DFT results

GFN1-xTB (tight binding) run on C8 Si7 Zr1 in P3m1 finished: volume = 12.0 Å3/atom
DFT (r2SCAN) run on rock-salt TiC in Fm-3m (remark: doubtful) finished: bulk modulus = 262 GPa; vs observed: bulk modulus 247 GPa (initial value from lattice parameter compression, shock-based marker pressure scale, high-pressure X-ray diffraction)